Simulation summary

r2SCAN+rVV10 run on ZrSeS2 [P21/m], at 300 K finished: median speed of heat-carrying phonons along the highest-κ direction = 2.5 km/s, median lifetime of phonons carrying heat along the best-conducting direction = 21 ps
r2SCAN run on orthorhombic Ba2SnS3F2 [Pnma], at 300 K finished: lattice thermal conductivity (κl) along [100] = 3.0 W/m·K, b-axis lattice thermal conductivity = 2.4 W/m·K, κL along c = 2.0 W/m·K
r2SCAN+rVV10 run on monoclinic Sr2CaMgSe4 [P2/m] finished: Mg rms displacement from equilibrium along a, ⟨u_a²⟩^(1/2), at 298 K = 0.126 Å, rms displacement of Mg along the b axis at 298 K = 0.131 Å, rms displacement of Mg along c at 298 K = 0.130 Å, Se rms displacement from equilibrium along a, ⟨u_a²⟩^(1/2), at 298 K = 0.094 Å, rms displacement of Se along the b axis at 298 K = 0.095 Å, rms displacement of Se along c at 298 K = 0.095 Å
r2SCAN+rVV10 run on monoclinic CaBi2O4 [C2/m], at 300 K finished: heat-carrier mean free path (median) = 15 nm, median group speed of heat-conducting phonon modes = 2.2 km/s, τ_median of heat-conducting phonons = 8.1 ps